{"formula": "AlV2", "sg": "Cmcm, #63", "xc": "HISS", "D(E) averaged from about 0.2 eV below to about 0.2 eV above E_F [states/eV per atom]": 0.511}